DFT results

[r2SCAN+rVV10] tetragonal Cs2TaSI5 (space group I4mm): n(Cs 5p) per atom summed over filled states = 6.0, occupied Cs 5p band center relative to the valence band maximum = -7.71 eV, n(Ta 5d) per atom summed over filled states = 3.6, n(S 3p) per atom summed over filled states = 4.5, occupied S 3p band center relative to the valence band maximum = -2.23 eV, n(I 5p) per atom summed over filled states = 5.4
[r2SCAN meta-GGA] MgCu6Zn5 (space group Cmmm): n(Cu 3d) per atom summed over filled states = 9.8, occupied Cu 3d band center relative to the Fermi level = -3.39 eV, n(Zn 3d) per atom summed over filled states = 10, occupied Zn 3d band center relative to the Fermi level = -7.69 eV